Calculated properties

1. aqueous-phase [Sc(HSO4)(H2O)6]2+, capped octahedral, singlet, ligand bound by 1 sulfuryl O, protonated at sulfuryl O; ligand, in any protonation state: sulfate: ωB97M-V/SMD//B3LYP-D4 with no outer waters q_IAO(Sc) 1.50 e, intrinsic atomic orbital charge on the hydrogen sulfate ligand -0.69 e, average intrinsic atomic orbital (IAO) charge per coordinated water molecule 0.20 e, IAO charge on the most positive H 0.446 e